Calculated properties

4H-silicon carbide in P6$_{3}$mc, $\mathrm{Be_{C}}$, 4H polytype, quasi-cubic (k) C site, charge -2 by PBEsol → on-site IFC of Be (softest axis) 22.3 eV/Å², middle eigenvalue of the on-site force-constant matrix of Be 23.2 eV/Å², on-site spring constant k$_{max}$ of beryllium in the direction of greatest stiffness 23.2 eV/Å²
zinc-blende Ge$_{0.5}$Si$_{0.5}$, $\mathrm{Be_{Ge}}$, ordered model, charge -2 by HSE06 (remark: from a small supercell, whose images affect the defect strongly) → isotropic on-site force constant of Be 10.0 eV/Å²